Computed values

## YCu3S3 (No. 148), element: Cu, temperature: 600, vacancies: 0
PET-MAD corrected by r²SCAN, by classical dynamics results
remark: from a line fitted to a curved Arrhenius plot
Ea for Cu diffusion (perfect lattice, DFT-corrected MLIP-MD): 0.64 eV

## Li7BiS2 (No. 12)
r²SCANh results
theoretical bandgap energy: 2.1 eV